First-principles data

crystal & space group & system & functional & remark & CBM depth below vacuum [eV] \\
\hline
(11-20)-oriented MgPb3S2Se2 surface & R3m & 6.2 Å film & PBEsol & - & 4.0 \\
NaAcTe2 & - & (11-20) film, about 9 Å thick ({110} on the underlying cubic axes), with La for the outermost Ac & r2SCAN & - & 2.9 \\
ZrNiCuAl & F-43m & (110) surface, 4.3 Å film & mTASK & - & 3.3 \\
CaScAuTe3 & P21/m & (010) surface, 10.3 Å film & HISS & - & 4.0 \\
(100)-oriented Ca2MgAsSb surface & Cmc21 & 4.4 Å film & r²SCAN+D3(BJ) & - & 2.8 \\
SrRu2O6 & P63/mcm & (10-11) surface, 4.1 Å film & mBEEF & - & 5.9 \\
zinc germanium dinitride (ZnGeN2) & I-42d & (110) surface plane, 9.6 Å film & HSEsol & - & 3.9 \\
GaSF & R3m & two-dimensional structure, 1 layer & r²SCAN+D3(BJ) & doubtful & 3.3 \\
(11-20)-oriented ordered In0.25Al0.75P0.25As0.75 surface & R3m & 6.1 Å film & HSE06 & - & 4.7 \\
V3PO7 & - & film, in (11-20) orientation,, about 8 Å thick (on the ordered crystal's own axes) & HISS & doubtful: the k-points may have missed a band edge, or a crossing of bands & 3.0 \\
(010)-oriented Ga2BP3 surface & Cm & 16.3 Å film & mBEEF & - & 5.0 \\
CuHgSI & Pna21 & (100) surface, 10.6 Å film & LDA & - & 4.3 \\